PBEsol ΔSCF on r²SCAN+rVV10 geometries predicts that an Al atom (in C2H7AlN; bonded to N and C, and to 2 N of the surface) of the adsorbed product of the step N-AlEt2* + NH3 → N-AlEt(NH2)* + C2H6 (earlier: AlEt3 monomer binds at N-H and loses Et as C2H6) on AlN(10-10), with one NH2 on each top Al and one H on each top N (coverage 1.08 per nm²) (remark: its lab check passed, but had no case like this; the product may have lower forms) has a core-level Al 2p3/2 binding-energy shift (relative to the substrate's own line) of -0.15 eV. r²SCAN ΔSCF on r²SCAN+rVV10 geometries gives a surface Al atom (bonded to 6 Ru and 3 Al, and to F of the adsorbate; 0.1 Å above the adsorbate-free surface's top heavy atom) beside intact adsorbed TaF5 on clean RuAl(110) surface (coverage 1.00 × 10¹⁴ cm⁻²) (remark: its lab check passed, but had no case like this) a core-level Al 2p3/2 binding-energy shift (relative to the substrate's own line) of 0.76 eV, an initial-state part of the Al 2p3/2 shift (relative to the substrate's own line) of 0.77 eV and a final-state (screening) part of the Al 2p3/2 shift (relative to the substrate's own line) of -0.01 eV. r²SCAN ΔSCF on r²SCAN+rVV10 geometries gives a surface Al atom (bonded to F and 4 O, and to Cl of the adsorbate; 1.8 Å below the adsorbate-free surface's top heavy atom) beside intact adsorbed SiH2Cl2 on amorphous Al₂O₃ surface with F at an areal density of 7.2 atoms/nm² (coverage 0.90 × 10¹⁴ cm⁻²) (remark: its lab check passed, but had no case like this; one small patch, and a learned potential made the glass; the surface is metastable, as it has a lower form) a core-level Al 2p3/2 binding-energy shift (relative to the substrate's own line) of 0.74 eV, an initial-state part of the Al 2p3/2 shift (relative to the substrate's own line) of 0.70 eV and a final-state (screening) part of the Al 2p3/2 shift (relative to the substrate's own line) of 0.04 eV. r²SCAN ΔSCF on r²SCAN+rVV10 geometries predicts that a surface Al atom (bonded to 6 Ni and 4 Al, and to As of the adsorbate; level with the adsorbate-free surface's top heavy atom; one of 2 alike) beside reacted AsH3 (split into AsH (on Al and Ni) and 2 × H (on Ni)) on clean NiAl(110) surface (coverage 1.08 × 10¹⁴ cm⁻²) (remark: its lab check passed, but had no case like this; other products may be lower) has a core-level Al 2p3/2 binding-energy shift (relative to the substrate's own line) of 0.26 eV, an initial-state part of the Al 2p3/2 shift (relative to the substrate's own line) of 0.41 eV and a final-state (screening) part of the Al 2p3/2 shift (relative to the substrate's own line) of -0.15 eV. HSE06 ΔSCF on r²SCAN+rVV10 geometries gives an Al atom (in C4H10AlO; bonded to O and C, and to Cl of the surface) of reacted AlMe2(OiPr) (split into C4H10AlClO (with Cl from the slab, with no bond to the surface) and CH3 (on Si)) on 2×1-reconstructed Si(100) slab with both atoms of every dimer singly Cl-terminated (coverage 0.85 × 10¹⁴ cm⁻²) (remark: not checked against measurements; other products may be lower) a core-level Al 2p3/2 binding-energy shift (relative to Al bonded to O and 2 C in gaseous AlMe2(OiPr)) of 0.17 eV. RPBE ΔSCF on r²SCAN+rVV10 geometries predicts that an Al atom (bonded to 3 O) of gaseous trimethoxoaluminium (Al(OMe)3) (isolated molecular species) (remark: its lab check passed, but lacked some of these elements) has a core-level Al 2p3/2 binding-energy shift (relative to Al bonded to 3 Cl in gaseous AlCl3) of -2.27 eV. HSE06 ΔSCF on r²SCAN+rVV10 geometries gives an Al atom (in C2H6Al; bonded to 2 C, and to 2 O of the surface) of reacted AlMe2Cl (split into C2H6Al (on O) and Cl (on Zn)) on (0001) face of wurtzite-structure ZnO after hydroxylation, carrying 5.6 OH bridges per nm² (coverage 0.92 × 10¹⁴ cm⁻²) (remark: not checked against measurements; the slab has an unscreened polarization field; other products may be lower) a core-level Al 2p3/2 binding-energy shift (relative to Al bonded to 2 C and Cl in gaseous AlMe2Cl) of -4.60 eV.